crystal	space group	case	method	remark	surface energy per unit area [J/m²]
LiBa2RuO6	Fm-3m	(110) surface, 8.5 Å film	optB88-vdW	doubtful: it includes the strain energy of another functional's geometry	0.99
Bi2CaO4(010)	Fdd2	8.9 Å thick film	DFT-PBEsol	-	0.51
α-AuTi(100)	-	8.3 Å thick film	DFT-PBEsol	-	2.11
TaBa2S2Se2(100)	I4/mmm	11.9 Å thick film	HSEsol	doubtful: it includes the strain energy of another functional's geometry	0.58
Mo2Ti2CN(010)	Imm2	4.2 Å thick film	DFT-PBEsol	-	2.17
Nb2ScSi2(100)	P4/mbm	13.7 Å thick film	r²SCAN+D3(BJ)-ATM	-	2.94
Cu2ZnSiS3Se	Cm	(010) surface, 14.8 Å film	PET-MAD-S 1.6 (machine-learned potential)	-	0.59
AlLa5Mg4(110)	P4/mmm	5.5 Å thick film	r²SCAN+SOC	doubtful: it includes the strain energy of another functional's geometry	0.86
alpha-Li2O(110)	-	8.1 Å thick film	rigid-ion Morse (force field)	-	0.93
Au5Ba(10-10)	P6/mmm	12.0 Å thick film	SevenNet-l3i5 (machine-learned potential)	-	0.60
Sn6GaIn8(0001)	R-3	12.7 Å thick film	hybrid DFT (HSE06)	doubtful: it includes the strain energy of another functional's geometry	0.33
VCsSe3(110)	C222_1	19.4 Å thick film	MACE-MPA-0+D3(BJ) (machine-learned potential)	-	0.30
BiCoTlCl6(11-20)	P312	13.4 Å thick film	DFT (r2SCAN)	-	0.14
SrRbCl3(001)	Pnma	11.4 Å thick film	PET-MAD-S 1.6 (machine-learned potential)	-	0.30
ThP2S6(100)	P4_2/m	13.9 Å thick film	HISS	doubtful: it includes the strain energy of another functional's geometry	0.37
Pt2Ca(10-10)	P6_3/mmc	13.9 Å thick film	DFT (r2SCAN)	-	1.35
V3Ti5C2N2(010)	Cm	6.8 Å thick film	SOGGA	doubtful: it includes the strain energy of another functional's geometry	2.75
Hf3RhAu2Al3	P-62m	(10-10) surface, 17.3 Å film	DFT-PBEsol	-	2.10
Hg2STe	I-42d	(110) surface, 8.8 Å film	PET-MAD-S 1.6 (machine-learned potential)	-	0.19
Hf5ScC6(010)	C2/m	14.7 Å thick film	HSE12s	doubtful: it includes the strain energy of another functional's geometry	3.75
monoclinic NbInO4(001)	-	5.1 Å thick film	MACE-MPA-0 (machine-learned potential)	-	0.96
Ag4Si(110)	P-42_1c	7.7 Å thick film	hybrid DFT (HSE06)	doubtful: it includes the strain energy of another functional's geometry	0.87
ZrYGe(100)	P4/nmm	16.5 Å thick film	vdW-DF-cx	doubtful: it includes the strain energy of another functional's geometry	1.82
PdSr2Ba6(111)	Fm-3m	7.2 Å thick film	HISS	doubtful: it includes the strain energy of another functional's geometry	0.26